First-principles data

Compound  Symmetry  Method  Volume per atom [Å³/atom]
Y₄Co₃NiSn₂  #8  r2SCAN meta-GGA  20.6